1. α-Al2O3, Pd(Al), charge +1, atom: Al with 6 O at 1.82 to 2.04 Å, 2.7 Å from the defect: r²SCAN Bader charge of Al (ground state) 2.51 e, change in the Bader charge of Al (from the perfect crystal) 0.00 e
2. bare AlN(10-10), surface Al atom (bonded to 3 N, and to O of the adsorbate; 0.1 Å above the adsorbate-free surface's top heavy atom; one of 2 alike) beside reacted H2O2 (split into O2 (on Al) and 2 × H (on N)), coverage 1.08 per nm²: r2SCAN on r2SCAN+rVV10 geometries (remark: other products may be lower) Bader charge of Al (ground state) 2.42 e, Bader charge of Al (with the core hole, counting its charge) 2.73 e, range of the initial-state Al 2p3/2 shifts over the like atoms (highest less lowest) 0.15 eV
3. ordered Hf0.5Zr0.5O2 in Pc, Al(Zr)-Al(Zr) complex, polar orthorhombic phase, Hf and Zr in alternate (001) planes, charge -2, atom: Al with 6 O at 1.85 to 2.20 Å, part of the defect: r²SCAN Bader charge of Al (ground state) 2.52 e
4. baddeleyite-type HfO2, Al(Hf)-Sn(Hf) complex, charge -1, atom: Al with 6 O at 1.85 to 2.10 Å, part of the defect: r²SCAN Bader charge of Al (ground state) 2.52 e
5. titanium nitride (TiN) in Fm-3m, Al(Ti): r²SCAN Bader charge of Al 2.54 e, magnetic moment of Al 0.0 μB, relaxation volume -1.9 Å³, shortest Al-N distance 2.04 Å
6. clean (110)-oriented NiAl surface, surface Al atom (bonded to 6 Ni and 4 Al, and to O of the adsorbate; level with the adsorbate-free surface's top heavy atom; one of 2 alike) beside reacted H2O2 (split into 2 × OH (on Al and Ni)), coverage 1.08 × 10¹⁴ cm⁻²: r2SCAN on r2SCAN+rVV10 geometries (remark: other products may be lower) Bader charge of Al (ground state) 1.74 e, Bader charge of Al (with the core hole, counting its charge) 0.37 e
7. clean (110)-oriented RuAl surface, surface Al atom (bonded to 6 Ru and 3 Al, and to Zn of the adsorbate; 0.1 Å below the adsorbate-free surface's top heavy atom; one of 2 alike) beside intact adsorbed ZnEt2, coverage 1.00 × 10¹⁴ cm⁻²: r2SCAN on r2SCAN+rVV10 geometries (remark: at best metastable, as a reacted form is lower) Bader charge of Al (ground state) 1.77 e, Bader charge of Al (with the core hole, counting its charge) 0.30 e
8. dried amorphous SiO2 substrate with exposed, strained silicon sites and 1.4 × 10¹⁴ free OH groups per cm², Al atom (in C5H13AlO; bonded to 2 C and O, and to O of the surface) of reacted AlMe2(OiPr) (inserted into a surface Si-O bond), coverage 0.69 × 10¹⁴ cm⁻²: r2SCAN on r2SCAN+rVV10 geometries (remark: one small patch, and a learned potential made the glass; the surface is metastable, as it has a lower form; other products may be lower) Bader charge of Al (ground state) 2.37 e, Bader charge of Al (with the core hole, counting its charge) 2.59 e, adsorbate's gain of Bader electrons with the core hole (which overstates the charge transfer) 0.19
9. clean Al(111) surface, surface Al atom (bonded to 9 Al, and to O of the adsorbate; 0.3 Å above the adsorbate-free surface's top heavy atom) beside intact adsorbed EtOH, coverage 0.91 × 10¹⁴ cm⁻²: r2SCAN on r2SCAN+rVV10 geometries Bader charge of Al (ground state) 0.54 e, Bader charge of Al (with the core hole, counting its charge) -0.70 e
10. gaseous tris(diethylamido)aluminium (Al(NEt2)3), Al atom (bonded to 3 N), molecule in vacuo: r2SCAN on r2SCAN+rVV10 geometries Bader charge of Al (ground state) 2.35 e, Bader charge of Al (with the core hole, counting its charge) 2.56 e
11. single Al atom on freestanding h-BN monolayer with a 21.8° tilt grain boundary of pentagon-heptagon (5-7) pairs containing N-N bonds, adsorbed from above: r2SCAN+rVV10 Bader charge of Al 0.21 e, Hirshfeld moment of Al 0.64 μB, net spin moment 1 μB, shortest Al-N distance 2.45 Å